Computed values

formula	symmetry	system	method	remark	result
tetragonal Nb2Ta2SrO6	P4/mmm	neutral oxygen-site vacancy (4-fold site), 33-atom supercell	HSE06	-	density of states within about 0.4 eV of the Fermi level 0.245 states/eV per atom
monoclinic Au	C2/m	substitutional copper dopant (site 2 of 2), site fraction 1/27	PBEsol	doubtful	density of states within about 0.4 eV of the Fermi level 0.251 states/eV per atom
tetragonal SnAl4Pt3La2	P-4m2	-	rev-vdW-DF2	-	density of states within about 0.4 eV of the Fermi level 0.583 states/eV per atom
PtCuAl6	P4/mmm	-	revTPSS	-	density of states within about 0.4 eV of the Fermi level 0.356 states/eV per atom
monoclinic Sc4SbTe3	C2/m	iodine substitutional on tellurium (site 1 of 2), site fraction 1/18	PBEsol	-	density of states within about 0.4 eV of the Fermi level 0.681 states/eV per atom
tetragonal GaZnSc2	P4/mmm	tin substitutional on gallium, site fraction 1/8	SOGGA	-	density of states within about 0.4 eV of the Fermi level 0.639 states/eV per atom
tetragonal Ga3Pt4Y2Si	P-4m2	-	HSE06	-	density of states within about 0.4 eV of the Fermi level 0.316 states/eV per atom
Mo3Co	Pm-3n	-	GAM	-	density of states within about 0.4 eV of the Fermi level 1.004 states/eV per atom; spin polarisation near the Fermi level -19.01 %; largest spin moment on one atom 1.612 μB
MgSc6In	P4/mmm	-	HSEsol	-	density of states within about 0.4 eV of the Fermi level 1.102 states/eV per atom
hexagonal Ga2CoTi6	P-62m	manganese substitutional on titanium (14-fold site), Mn doping level: 8.33%	r2SCAN+rVV10	-	density of states within about 0.4 eV of the Fermi level 0.923 states/eV per atom; spin polarisation near the Fermi level 5.20 %; largest spin moment on one atom 3.592 μB
AgCu2SbSe4	I-42m	-	SG4	-	density of states within about 0.4 eV of the Fermi level 0.290 states/eV per atom
rhombohedral ZnRh3Ca2	R-3m	-	BEEF-vdW	-	density of states within about 0.4 eV of the Fermi level 0.862 states/eV per atom
hexagonal Zn2IrSr	P63/mmc	aluminum substitutional on zinc, site fraction 1/16	r²SCAN	-	density of states within about 0.4 eV of the Fermi level 0.495 states/eV per atom
tetragonal AlZn	P4/nmm	neutral aluminum antisite on the zinc site, 32-atom supercell	AM05	doubtful	density of states within about 0.4 eV of the Fermi level 0.345 states/eV per atom
tetragonal TiHfGe	I4/mmm	neutral boron interstitial, 30-atom supercell	r²SCAN	-	density of states within about 0.4 eV of the Fermi level 0.688 states/eV per atom
W2MoSiC4	P3m1	N substituting for C (next to 3 Mo and 1 W), 1 in 16	v2-sregTM	-	density of states within about 0.4 eV of the Fermi level 0.469 states/eV per atom
BaIn4Ga3	P4/mmm	neutral In vacancy, 32-atom cell	HSE06	-	density of states within about 0.4 eV of the Fermi level 0.276 states/eV per atom
hexagonal Zn2Sr	P63/mmc	-	HSE06	-	density of states within about 0.4 eV of the Fermi level 0.451 states/eV per atom
Sc3CoAu2	P4/mmm	Nb substituting for Sc (13-fold site), 1 in 12	mBEEF	-	density of states within about 0.4 eV of the Fermi level 0.599 states/eV per atom; spin polarisation near the Fermi level 8.08 %; largest spin moment on one atom 1.507 μB
trigonal V2Nb4CN5	P3m1	-	SG4	-	density of states within about 0.4 eV of the Fermi level 0.364 states/eV per atom
trigonal In3Pd2PtY3	P31m	-	r2SCAN+SOC	-	density of states within about 0.4 eV of the Fermi level 0.619 states/eV per atom
tetragonal CuYBC	P4/nmm	manganese substitutional on copper, site fraction 1/8	HSE06	doubtful: a missing or small moment may come from starting with too little spin, or none	density of states within about 0.4 eV of the Fermi level 0.169 states/eV per atom
orthorhombic In6AgZnAu4Y4Ca2	Imm2	-	r²SCAN	-	density of states within about 0.4 eV of the Fermi level 0.349 states/eV per atom; energy of mixing from CaY2Au2AgIn3 and CaY2Au2ZnIn3 in the Imm2 structure -0.460 meV/atom
orthorhombic Pd2NiPtLa4	Pmm2	-	r2SCAN+rVV10	-	density of states within about 0.4 eV of the Fermi level 0.729 states/eV per atom; energy of mixing from La4PtPd3 and La4PtNi3 in the Pmm2 structure 6.967 meV/atom